When the 21 Ga atoms in amorphous mixed oxide of indium, gallium and zinc in the atomic proportions 1:3:6 (melt-quench model no. 5, without defects) is calculated with HSE06 on r2SCAN geometries (remark: such values missed their lab check; a learned potential made the glass), the average magnitude of the ⁷¹Ga quadrupole coupling constant C_Q over all Ga atoms is 16.5 MHz, the mean absolute ⁷¹Ga quadrupolar coupling constant C_Q over the 15 sites coordinated by 4 O atoms is 15.3 MHz and the mean absolute ⁷¹Ga quadrupolar coupling constant C_Q over the 6 sites coordinated by 5 O atoms is 19.2 MHz.
When the 48 Ga atoms in a-Ga-Zn-O (cation ratio Ga:Zn = 2:1) (melt-quench model no. 5, without defects) is calculated with r2SCAN (remark: such values missed their lab check; a learned potential made the glass), the average magnitude of the ⁷¹Ga quadrupole coupling constant C_Q over all Ga atoms is 16.1 MHz, the mean absolute ⁷¹Ga quadrupolar coupling constant C_Q over the 33 sites coordinated by 4 O atoms is 15.8 MHz and the mean absolute ⁷¹Ga quadrupolar coupling constant C_Q over the 15 sites coordinated by 5 O atoms is 16.8 MHz.